DFT results

Crystal & Space group & Case & Theory & Remark & Result \\
\hline
trigonal lithium metaniobate & - & B$_{\mathrm{Li}}$ center, chemical potentials referenced to the elemental phases & hybrid DFT (HSE06) & not checked against measurements & ΔH$_{f}$ (E$_{F}$ = E$_{VBM}$ + E$_{g}$/2) -0.49 eV \\
MgZn$_{7}$Se$_{8}$ & No. 216 & Cr$_{\mathrm{Zn}}$ center, at the 4b lattice site of an ordered alloy, with 4 selenium neighbours averaging 2.47 Å from the site, atoms exchanged with the pure elemental phases & r2SCAN with HSE06 band edges & not checked against measurements & ΔH$_{f}$ (E$_{F}$ = E$_{VBM}$ + E$_{g}$/2) 1.09 eV; ground-state defect charge for E$_{F}$ − E$_{V}$ = E$_{g}$/2 0.00 e \\